Ca2V2O7 (space group C2/m), (110) surface, 16.7 Å film by DFT-PBEsol -> ionization potential (IP) 6.83 eV
chalcopyrite zinc germanium phosphide (space group I-42d), point defect Ir_Ge, 1 in 8 by r2SCAN+D3(BJ)-ATM (remark: doubtful) -> substitution energy 0.80 eV
VPt3S2Se6, Rh substituting for Pt (site 3 of 3) in a sheet, 11.1% Rh by DFT-HSE06 -> geometric thickness (center to center of the outermost atoms) 3.164 Å, average distance from the dopant site to its 6 nearest neighbors 2.453 Å, per-atom area change ΔA/A0 -0.766 %
CrCs₂F₆, thin film exposing the (110) face, about 13 Å thick, with H for the outermost F by HSE12 -> ionization potential (IP) 7.18 eV
Na2LiCoH6, (110) film, about 7 Å thick, with F for the outermost H by DFT-r2SCAN -> conduction band minimum below the vacuum level 3.99 eV
tetragonal Al₂GaHf (space group I4/mmm) by r2SCAN+D3(BJ)-ATM -> D(E) averaged from about 0.4 eV below to about 0.4 eV above EF 0.279 states/eV per atom
cubic Pd₄FeZr (space group F-43m) by EAM (force field) -> K0 206 GPa
orthorhombic Al₆Co₅Fe (0 1 0) surface (space group Cmmm), 6.0 Å film by PBEsol+SOC -> net spin moment 0.25 μB per atom
cubic AlCu₄Zr (space group F-43m), point defect Cd_Al, 12.5% Cd by DFT-r2SCAN -> length of lattice vector a 6.924 Å, average distance from the dopant site to its 16 nearest neighbors 2.924 Å, change in cell volume per atom 0.465 %
B2 PtAl (space group Pm-3m), (110) surface, 6.5 Å film by DFT-r2SCAN -> vacuum work function 4.86 eV
cubic GaTi₃ (space group Pm-3m) by DFT-HSE06 -> calculated energy gap 0.00 eV
BaAlSnH, (11-20) film, about 11 Å thick (on the ordered crystal's own axes), with Cl for the outermost H by DFT-r2SCAN -> conduction band minimum below the vacuum level 3.59 eV
Li6PO5Cl (space group F-43m) by GW (G0W0 from r2SCAN) -> calculated largest energy gap near the Fermi level 8.539 eV, calculated highest occupied to lowest unoccupied eigenvalue gap 8.539 eV
cubic In₂Mg₆N (space group Fm-3m), neutral point defect In_N, 72-atom cell, from the pure elements by DFT-PBEsol (remark: doubtful) -> formation enthalpy 3.59 eV
Ca4Cu (space group Cc), Zn substituting for Cu, 1 in 6 by optB88-vdW -> D(E) averaged from about 0.4 eV below to about 0.4 eV above EF 0.959 states/eV per atom
orthorhombic AlTa₅Si₂ (space group Fmmm) by DFT-r2SCAN -> length of lattice vector a 9.332 Å, lattice constant b 9.335 Å, cell parameter along the c axis 11.90 Å
orthorhombic FeRuLa₂Si₄ (space group Amm2) by MACE-MPA-0 (machine-learned potential) -> heat of formation -0.75 eV atom⁻¹
cubic Pd₇Fe (space group Fm-3m), point defect Ru_Fe, 1 in 4 by DFT (LDA) (remark: doubtful) -> D(E) averaged from about 0.4 eV below to about 0.4 eV above EF 1.398 states/eV per atom, spin polarization near EF -14.82 %, cell spin magnetic moment 14.44 Bohr magnetons, largest on-site spin moment 3.272 Bohr magnetons
TiSn2S6 (space group R-3), sheet, 1 layer by rev-vdW-DF2 -> calculated energy gap 0.42 eV
cubic PbWO₄ (space group P2₁3), vanadium substituting for tungsten, 1 in 4 by mBJ -> cell spin magnetic moment 1 Bohr magnetons, largest on-site spin moment 0.501 Bohr magnetons
tetragonal Sn₄AuCo (space group P4/mmm) by r2SCAN+rVV10 -> D(E) averaged from about 0.2 eV below to about 0.2 eV above EF 0.425 states/eV per atom
orthorhombic Pb₂MgSSe₂ (0 1 0) surface (space group Imm2), 11.8 Å film by HISS -> calculated energy gap 1.61 eV
orthorhombic SrBa₂S₃ (1 0 0) surface (space group Immm), 11.0 Å film by DFT-PBEsol -> ionization potential (IP) 3.79 eV
Nb2S (space group C2/m), Cl substituting for S (site 1 of 2), 1 in 12 by DFT-r2SCAN -> substitution energy 1.60 eV
trigonal AlCo₂Ge₂ (space group P-3m1), neutral point defect Nᵢ, 30-atom cell, from the pure elements by SevenNet-l3i5 (machine-learned potential) -> formation enthalpy 1.41 eV
monoclinic AgBaSbSe₃ (1 1 0) surface (space group P2₁/m), 11.3 Å film by DFT-PBEsol -> ionization potential (IP) 4.34 eV
tetragonal NiMoTiHf (1 1 0) surface (space group P4mm), 6.7 Å film by vdW-DF-C09 -> D(E) averaged from about 0.2 eV below to about 0.2 eV above EF 1.175 states/eV per atom
tetragonal Mn₂TaHf (1 1 0) surface (space group P4/mmm), 4.3 Å film by MACE-MPA-0 (machine-learned potential) -> surface formation energy 2.12 J/m²
barytocalcite CaBaC₂O₆ (0 1 0) surface, 5.2 Å film by DFT-r2SCAN -> ionization potential (IP) 6.26 eV
monoclinic VSrSbO₆ (space group Cm) by MS2 (remark: doubtful) -> electron effective mass 3.69 m0
monoclinic MoWZr₂S₈ (space group Pm), neutral point defect Va_S (site 2 of 8), 24-atom cell by HSE06+D3(BJ) -> D(E) averaged from about 0.4 eV below to about 0.4 eV above EF 0.269 states/eV per atom
orthorhombic Pt₂NbHfGe₂ (space group Pmn2₁) by DFT-r2SCAN -> average volume per atom 16.3 Å3/atom